The etch step (*CH2)(*O)2SiF + HF(g) + NH3(g) → (*CH2)(*O)SiF2 + *OH + NH3(g) (HF breaking the Si-O back bond, with NH3 as the proton's relay; CH2 in place of one of the site's O neighbours) on α-cristobalite SiO2(101) slab terminated by 4.9 single Si–OH groups per nm² of surface (1.63 nm² supercell) was studied in HSE06-D3(BJ)//r²SCAN+rVV10 (remark: r2SCAN+rVV10 missed its lab check on barriers; a higher saddle may lie on the way; a proton is already shared or passed in the adsorbed state), where its E(TS) − E(adsorbed reactants) equals 1.45 eV.